DFT results

We ran HSE on a peroxo species hosting self-trapped holes (charge state +2) in amorphous In-Ga-Zn-O (cation composition 1:4:1) (averaged over sites at the valence band maximum) (remark: a learned potential made the glass; not checked against measurements, and a related check on crystals missed) and found that its (+2/0) CTL below the CBM is 2.05 eV and its (+2/0) CTL above the VBM is 0.89 eV. We ran ωB97M-V//ωB97X-D3(BJ) on F atom elimination from MoF(NH₂) upon gas-phase electron capture to leave the Mo(NH₂)⁻ anion (remark: not checked against measurements) and found that its E_th (thermochemical, 0 K) is 4.97 eV. When a sodium dopant on a silicon site in zincblende Ge₀.₅Si₀.₅ is calculated with HSE, the Na–Ge nearest-neighbour bond length for charge -3 is 2.65 Å and the off-center displacement of Na (charge state -3) is 1.16 Å. When the Si₃H₈* + Cl* → SiH₃SiH₂SiH₂* + HCl* step on the (111) surface of NiSi with mixed Ni/Si termination is calculated with rev-vdW-DF2, the d_TS(Si-H), breaking bond is 2.00 Å, the d(H–Cl) at the transition state for the incipient bond is 1.67 Å, the absolute value of the transition-state imaginary frequency, frozen slab is 836 cm-1, the net atomic Bader charges summed over the adsorbate in the transition state is -0.31 e and the zero-point energy contribution to the forward activation barrier is -0.09 eV. We ran optB88-vdW//rev-vdW-DF2 on CH₂CCHC* → CH₂CCC* + H* on the Sc/Si-terminated ScSi(010) surface (lattice constants c < a < b) (remark: not checked against measurements) and found that its reaction energy at infinite separation of the adsorbed species is 0.20 eV. When an O vacancy near the interface of HfO₂/SiO₂ on the Si(001) substrate (interface 1: SiO₂ on upper Si(001) face, distance into amorphous SiO₂: 0.1 Å, nearest neighbors of site: 2 Si) is calculated with HISS (remark: one site in one model; shallow levels aren't counted), the q for all E_F within the Si band gap is 0.00 e. When solid Zr(C9H19O4Si2)2(OSiMe3)2 (C9H19O4Si2 has SMILES C[Si](C)(C)OC(=O)C=C([O-])O[Si](C)(C)C) (molecular crystal, space group C2/c, 2 formula units per primitive cell) is calculated with r2SCAN+rVV10//rev-vdW-DF2 (remark: the same calculation in rev-vdW-DF2 missed its lab check on differences between like compounds; the volume may be wrong, to judge by measurements), the static sublimation energy without vibrational contributions is 161.5 kJ/mol and the solid-to-gas enthalpy change at 298 K is 156.8 kJ/mol. When the reaction 2 N(surface) + 3 H2O(g) → 3 O(surface) + 2 NH3(g) on initially bare β-Si3N4(10-10), after replacing 2 N by 3 O at 3.0 places per nm² (1.32 nm² cell) is calculated with r2SCAN+rVV10 (remark: not checked against measurements; a rebuilt layer, which a real surface needn't reach; this coverage is unstable against its neighbours, or a lower structure was missed), the mean reaction energy between zero coverage and this coverage is -6.39 eV and the incremental reaction energy, averaged from 2.3 per nm² up to this coverage is -4.04 eV. We ran r2SCAN+rVV10 on Cl-covered InP(110) at a coverage of 2.7 Cl atoms/nm², starting from the clean surface (1.47 nm² surface cell) (remark: a rebuilt layer, which a real surface needn't reach) and found that its mean atoms-in-molecules (AIM) charge by Bader partitioning for added Cl with In coordination number 1 is -0.63 e and its mean length of the Cl-In bonds formed by added Cl with In coordination number 1 is 2.369 Å. When the oxidation of the Ge–H bond in the Ge cluster model GeH(GeH₃)F-H by peracetic acid in aqueous solution (3 extra explicit H2O, [etchant] = 1 M, multistep oxidation pathway) is calculated with PBE0-D3(BJ)/SMD//B3LYP-D4 (remark: this method missed its lab check), the relative Gibbs energy of the pre-reactive complex (25 °C, separated reactants as zero) is 21.5 kJ/mol, the free energy ΔG of the reaction intermediate referenced to infinitely separated reactants (adduct, 25 °C) is 27.7 kJ/mol, the Gibbs energy of the second transition state relative to the separated reactants (Ge-O forms, H-O forms, Ge-H breaks and O-O breaks, 25 °C) is 105.5 kJ/mol and the Gibbs free energy change from the separated reactants to the product complex at 25 °C is -358.2 kJ/mol. We ran harmonic transition-state theory on r2SCAN+rVV10//rev-vdW-DF2 on the reaction CH3CHCH2N(CH3)CH3* → CH3CHCHN(CH3)CH3* + H* on Al-terminated θ-CuAl2(001) (remark: the same calculation in rev-vdW-DF2 missed its lab check on barriers) and found that its log10 k_f(200 °C) in s⁻¹ is -0.2, its log10 k_f(300 °C) in s⁻¹ is 2.3, its log10 k_f(400 °C) in s⁻¹ is 4.1 and its log10 of the reverse rate constant in s⁻¹ at 300 °C, per site at unit coverages is 4.5. When CCHCH₂CHCCH₂CH₂CHO* + O* → CCHCH₂CCCH₂CH₂CHO* + OH* on Ru(0001) is calculated with r2SCAN+rVV10//rev-vdW-DF2 (remark: the same calculation in rev-vdW-DF2 missed its lab check), the ΔE‡ from the separately adsorbed reactants is 1.42 eV. When aniline adsorbed on (101) surface of α-cristobalite SiO₂ with 4.9 Si–H bonds per nm² (1.63 nm² supercell) is calculated with HSE06-D3(BJ)//r2SCAN+rVV10 (remark: not checked against measurements), the molecular adsorption energy (negative if bound) is -0.55 eV. We ran ωB97M-V//ωB97X-D3(BJ) on the gas-phase dissociation AlMe2(OiPr)⁻ → AlMe(OiPr)⁻ + CH3 (remark: not checked against measurements; the ion is at best metastable) and found that its dissociation energy at 0 K is 2.26 eV. When Pca2₁ Hf₀.₅Zr₀.₅O₂ with Al on 12.5% and Nb on 12.5% of the cation sites (zero pressure, one Hf₁₂Zr₁₂Al₄Nb₄O₆₄ SQS) is calculated with r2SCAN+rVV10, the ECN(Nb) is 5.9, the average bond length l_av of Nb is 2.011 Å, the ECN(O) is 3.1 and the average bond length l_av of O is 2.075 Å. When a (101̄0)-cut slab of B4 (wurtzite, P63mc) AlN with 6 cationic layers and vacuum on both sides (2×1 slab, coverage of 3 H₂O per 31 Å² on each face) is calculated with one-shot HSE06 on r2SCAN+rVV10 orbitals and geometries (remark: not checked against measurements), the E_rel (refs. bulk P63mc WZ and free H₂O, 0 K) is -240.0 meV per cation. We ran r²SCAN on fluorine interstitial defect in amorphous In-Ga-Zn oxide of metal composition In:Ga:Zn = 1:3:2 (fluoride site at q = -1, bond lengths F–Zn 1.96 Å and F–Ga 1.98 Å, E_F at the CBM, referenced to ½F₂) (remark: a learned potential made the glass; not checked against measurements; one site in one model) and found that its defect formation energy, q = -1 is -3.41 eV. When the addition WOF₄(g) + N₂H₄(g) → W(NH₂NH)(OH)F₄(g) is calculated with ωB97X-D3(BJ), the singlet TS entropy relative to isolated reactants (T = 298 K, p = 1 bar) is -183.0 J/(mol K) and the ΔZPVE from the separated reactants to the singlet TS is -2.3 kJ/mol. We ran rev-vdW-DF2 on Al(CH3CH(CH2)CH3)2(EtCp) adsorbed on Al/Ni-terminated NiAl(110) (remark: some starts fell apart, so it may be short-lived) and found that its ΔZPVE on adsorption is -0.06 eV, its sum of net atomic Bader charges over the adsorbate is -0.13 e, its work-function difference between the surface with and without the adsorbate, one adsorbate per 1.64 nm² is -0.43 eV and its ω_max of the adsorbate (harmonic) is 3125 cm-1. We ran transition-state theory with Eckart tunneling on PW6B95-D3(BJ)//ωB97X-D3(BJ) on the silyl-transfer reaction SiH₂I₂ + SiH₄ → SiH₃SiH₂I + HI in the gas phase (remark: not checked against measurements) and found that its decadic logarithm of the reaction rate constant in cm³ per molecule per second at 100 °C in the high-pressure limit is -39.2, its decadic logarithm of the reaction rate constant in cm³ per molecule per second at 200 °C in the high-pressure limit is -33.6, its decadic logarithm of the reaction rate constant in cm³ per molecule per second at 300 °C in the high-pressure limit is -29.8 and its decadic logarithm of the reaction rate constant in cm³ per molecule per second at 400 °C in the high-pressure limit is -27.2. We ran RPBE on Ti lattice-matched in-plane to an Hf(0001) substrate (remark: the same calculation in r2SCAN+rVV10 missed its lab check on wetting; the slab's magnetism may be an artefact) and found that its differential formation energy per atom of monolayer 1, unstrained bulk metal reference (wetting if negative) is 0.14 eV, its layer 2 addition energy per atom, relative to the equilibrium bulk metal is 0.12 eV, its layer 3 addition energy per atom, relative to the equilibrium bulk metal is 0.15 eV, its change in surface energy on adding the first monolayer, relative to the bulk metal is 0.25 J/m², its monolayer binding energy per adatom, relative to atoms in vacuum, for the first ML (> 0 if bound) is 4.67 eV and its ΔE_bury per atom (first ML beneath one substrate layer) is -0.03 eV. When the reaction MoCl5 → MoCl5* (between the inhibitors) at a full inhibitor layer of acetic acid (bound by AcOH → C2H3O2* + ½ H2; 6.7 per nm²), less one molecule per cell, on Cu(111) (clean surface) (1.48 nm² supercell, gas pressure 10 Pa) is calculated with transition-state theory on r2SCAN+rVV10 (remark: not checked against measurements; from a constrained structure, not a true saddle; the adsorbed precursor is ionized, so this holds only at about one per cell; the inhibitors move aside, over an unknown barrier; the product can fall back, so it assumes a further step that takes 1 s; the top may be a constrained point on the way into the layer; with estimated vibrations), the log10 of the net turnover frequency in s⁻¹ at 250 °C, neglecting competing reactions is 4.1, the log10 of the net turnover frequency in s⁻¹ at 400 °C, neglecting competing reactions is 4.0 and the log10 of the net turnover frequency in s⁻¹ at 550 °C, neglecting competing reactions is 1.5. When one HF molecule in organosilicate glass (SiCOH) with CH3/Si = 1 (Si₂₂C₂₂O₃₃H₆₆ model) (bottleneck of one cell, d(center–nearest atom) = 1.89 Å in the unperturbed host, guest–host d_min = 2.02 Å for H···H) is calculated with transition-state theory on r2SCAN+rVV10 (remark: not checked against measurements; the glass is a bond-switching model; a lower path may be missing; the top is approximate, as no saddle converged; uncertain by an order of magnitude or more; a real film may be far more permeable), the common logarithm of that cell's permeation coefficient in mol/(m s Pa) for a dilute gas at 200 °C is -11.8 and the common logarithm of that cell's permeation coefficient in mol/(m s Pa) for a dilute gas at 400 °C is -12.2. When hydroxylated α-Al₂O₃(0001) with 15.3 bridging OH/nm², after adsorption of 4.4 HF/nm² (1.37 nm² surface cell) is calculated with HSE06//r2SCAN+rVV10 (remark: a rebuilt layer, which a real surface needn't reach), the vacuum level offset between the modified and unmodified surfaces (modified minus unmodified), referenced to the bulk-like region of the slab is 1.38 eV. We ran LDA on wurtzite AlN containing 16.7 at.% indium relative to total cations ((0001) film, -2% biaxial strain, Al₄₀In₈N₄₈ SQS cell, homogeneous polarization switching via the h-BN-like structure) (remark: the same calculation in r2SCAN+rVV10 missed its lab check; real films switch at far lower fields) and found that its ideal coercive field from the steepest point of the switching energy profile, forward is 51.5 MV/cm and its backward intrinsic coercive field (maximum-slope estimate from the switching path) is 51.4 MV/cm. We ran HSE06-D3(BJ)//r2SCAN+rVV10 on the reaction Ge2H6(g) + H* → GeH3* + GeH4(g) (exchange with a surface group; the two bonds swap partners) at a surface Si atom on H-covered Si(001)-2×1, strained by −3.0% in its plane (2.22 nm² cell) (remark: not checked against measurements) and found that its E_ads before reaction (negative = bound) is -0.49 eV, its energy of the separated products relative to the separated reactants is -0.27 eV, its pre-desorption reaction energy, from separated reactants to adsorbed products is -0.51 eV and its desorption energy of the gas-phase product is 0.25 eV. When hexagonal wurtzite GaN having Mg on 6.25% of its cation sites and compensating vacancies on 2.08% of its N sites (unstressed, one Ga₄₅Mg₃N₄₇ SQS, uniform polarity inversion across the flat-layer hexagonal state) is calculated with GGA-PBEsol, the ferroelectric polarization P_s along c, half of the total reversal 2P_s is 129.5 μC cm⁻². We ran LDA on wurtzite GaN with 12.5% Be and 12.5% Ti on the cation sublattice (zero pressure, one Ga₃₆Be₆Ti₆N₄₈ SQS) (remark: not checked against measurements) and found that its a is 3.128 Å and its cell parameter c is 5.047 Å. We ran LDA on polar orthorhombic (Pca21) Hf0.5Zr0.5O2 with Zn on 3.12% of the cation sites and compensating vacancies on 1.56% of the O sites (stress-free, one quasi-random Zr16Hf15ZnO63 cell, single domain, axis 1 the long one and 3 along the polarization as counted from fluorite) (remark: not checked against measurements) and found that its piezoelectric stress coefficient e33 is -1.51 C m⁻², its piezoelectric stress coefficient e31 is -1.15 C m⁻², its piezoelectric stress coefficient e32 is -1.56 C m⁻², its piezoelectric stress coefficient e15 is -0.14 C m⁻² and its piezoelectric stress coefficient e24 is 0.71 C m⁻². We ran r2SCAN ΔSCF on an O atom (bonded to 1 Si at 1.65 Å and 3 Mo at 2.17 to 2.44 Å; 1.5 Å into the amorphous SiO2 from the electrode's outer plane) in a stack of amorphous SiO2 between Mo(110) electrodes with 1.8 more O per nm² (remark: atoms' shifts narrowly missed their lab check; one small model of the interface; the stack has a lower, rebuilt form; the shift's zero is unsure by a few tenths of an eV) and found that its O 1s XPS chemical shift referenced to the average binding energy of amorphous SiO₂ sites 3 to 5.5 Å from the metal is -0.75 eV. When the reaction Mo(PhEt)2* + O* → Mo(cyclo[C(CHCH3)CHCHCHCHCH])(PhEt)* + OH* on Mo(111) (PhEt: ethylbenzene) is calculated with rev-vdW-DF2 (remark: this method puts whole depositions too far uphill), the reaction energy at infinite separation of the adsorbed species is -3.26 eV. When an interstitial hydrogen atom in 3C-silicon carbide [#216] (+1 charge state, 1 × 10²⁰ defects per cm³, excluding phonon scattering by free carriers) is calculated with r2SCAN + T-matrix and Boltzmann transport (remark: this method missed its lab check on dopants that give free carriers; the defect's scattering is probably a little low; rough, as an atom is too loosely held to be harmonic; its structure depends on the supercell's size), the lattice thermal conductivity κ_L at 200 K is 266 W/(m K), the lattice thermal conductivity κ_L at 400 K is 172 W/(m K) and the lattice thermal conductivity κ_L at 600 K is 124 W/(m K).